Li2BeCrO4 (C2221, orthorhombic); r2SCAN; largest atomic spin magnetic moment: 1.880 Bohr magnetons
Li2VSe2 (P-4m2, tetragonal), spins alternating (110) planes; HSE06; largest atomic spin magnetic moment: 2.452 Bohr magnetons
SrTi3O6 (R32, rhombohedral); PBEsol (remark: doubtful); largest atomic spin magnetic moment: 0.701 Bohr magnetons
BaTi3O6 (P4/mmm, tetragonal); PBEsol (remark: doubtful); largest atomic spin magnetic moment: 0.986 Bohr magnetons
Mn2OSe (P-4m2, tetragonal), -1% biaxial strain in the (001) plane; rVV10+U; largest atomic spin magnetic moment: 4.294 Bohr magnetons
V2Fe8Co13B6 (Fm-3m, cubic); PBE; largest atomic spin magnetic moment: 1.710 Bohr magnetons
PbMnI4 (R-3m, rhombohedral), +1% biaxial strain in the (0001) plane, other dimensions held; PBE+D3(BJ); largest atomic spin magnetic moment: 4.484 Bohr magnetons; strain energy E_s: 1.051 meV per atom; average of the two in-plane principal stresses (tension taken as positive): 0.452 GPa
NbV3O8 (Cm, monoclinic); HSE03; largest atomic spin magnetic moment: 1.346 Bohr magnetons
K2CoV2O7 (P-421m, tetragonal); r2SCAN; largest atomic spin magnetic moment: 2.640 Bohr magnetons
Na5CoSO2 (P4/mmm, tetragonal), -0.5% biaxial strain in the (001) plane; revTPSS; largest atomic spin magnetic moment: 1.765 Bohr magnetons
SbFeO3 (R3c, rhombohedral); WC (remark: not the ground state); largest atomic spin magnetic moment: 3.559 Bohr magnetons
Mg4CdCuO6 (P2/m, monoclinic); LDA; largest atomic spin magnetic moment: 0.579 Bohr magnetons
ReSTe (P-6m2, hexagonal), at 8 GPa; PBE+D3(BJ) (remark: doubtful); largest atomic spin magnetic moment: 0.316 Bohr magnetons
Rb2MnTe2 (Ibam), -1.5% biaxial strain in the (001) plane; PBEsol; largest atomic spin magnetic moment: 4.064 Bohr magnetons; strain energy E_s: 2.492 meV per atom; average of the two in-plane principal stresses (tension taken as positive): -0.603 GPa
Sc9W4Co (P63/mmc); PBE; largest atomic spin magnetic moment: 0.000 Bohr magnetons
SrCoGeO4 (Pnma, orthorhombic); r2SCAN; largest atomic spin magnetic moment: 2.690 Bohr magnetons